Simulation summary

- α-cristobalite SiO2(101) with 4.9 single silanols per nm², C atom (in C9H17N2O3Zr; bonded to 3 H and N; one of 3 alike) of the adsorbed product of the step O-Zr(C5H5)(NMe2)2* + O3 → O-Zr(C5H5)(NMe2)(NMeCH2-OOOH)* (earlier: ZrCp(NMe2)3 binds at O-H and loses NMe2 as HNMe2), coverage 0.61 per nm²: HSE06 ΔSCF on r2SCAN+rVV10 geometries (remark: its lab check passed, but had no case like this; the product may have lower forms) E_B(C 1s) (adsorbate-free surface E_vac = 0, calibrated to one experimental line) 291.15 eV
- Si(100)-(2×1), with one OH and one H on each dimer, and every OH on the same side of the row, C atom (bonded to 3 H and N; one of 8 alike) of intact adsorbed Zr(NMe2)4, coverage 0.85 per nm²: PBEsol ΔSCF on r2SCAN+rVV10 geometries (remark: its lab check passed, but had no case like this; at best metastable, as a reacted form is lower) E_B(C 1s) (adsorbate-free surface E_vac = 0, calibrated to one experimental line) 289.52 eV
- a-Al₂O₃ (7.2 F/nm²), C atom (bonded to 2 H, O and C) of intact adsorbed EtOH, coverage = 0.90/nm2: r2SCAN ΔSCF on r2SCAN+rVV10 geometries (remark: its lab check passed, but had no case like this; one small patch, and a learned potential made the glass; the surface is metastable, as it has a lower form) E_B(C 1s) (adsorbate-free surface E_vac = 0, calibrated to one experimental line) 293.55 eV
- bare Ru(0001), C atom (bonded to H, 2 C and Hf; one of 9 alike) of intact adsorbed HfCp2Cl2, coverage 0.99 per nm²: RPBE ΔSCF on r2SCAN+rVV10 geometries (remark: its lab check passed, but had no case like this; at best metastable, as a reacted form is lower) BE(C 1s) relative to the Fermi edge with single-line experimental calibration 284.59 eV